Simulation summary

r2SCAN+U run on CoTeO3 in Pnma finished: formation energy = -1.21 eV atom⁻¹
DFT-r2SCAN run on TiTaCu in P4/nmm, (110) surface finished: electron work function = 4.61 eV
GW (G0W0 from r2SCAN) run on CdSiAsP in I212121, #24, start: r²SCAN finished: theoretical energy band gap = 1.98 eV
DFT-PBEsol run on Ni6Pr3Si2 in Im-3m, #229 finished: incompressibility = 114 GPa
r2SCAN+rVV10 run on Hf3Ge in P42/n, #86, (100) slab finished: surface energy per unit area = 2.24 J m⁻²
DFT-r2SCAN run on GaNdSb2 in I-42d, #122 finished: shear modulus of elasticity = 36 GPa, elastic modulus = 91 GPa
r2SCAN+rVV10 run on UH2Br2 in C2/m, #12 finished: largest atom-resolved magnetic moment = 1.62 Bohr magnetons, saturation magnetization = 0.26 T
DFT-HSE06 run on Cu2CdSiSe3S in Pmn21 finished: theoretical energy band gap = 1.88 eV
DFT-r2SCAN run on Mn6Ga29 in P-1 finished: shear modulus of elasticity = 52 GPa, elastic modulus = 127 GPa
DFT-r2SCAN run on PtTa8Ti7C16 in P-1, #2, (1-31) slab finished: surface energy per unit area = 1.54 J m⁻²
DFT-r2SCAN run on MgHf3N4 in Pm-3m finished: formation energy = -1.86 eV atom⁻¹
r2SCAN+rVV10 run on Heusler Ga2RhLi finished: ρ = 7.72 g/cm³, decomposition energy (negative if stable) = -6 meV per atom, E_coh per atom = 3.95 eV atom⁻¹, Fermi-level density of states = 0.34 per eV per atom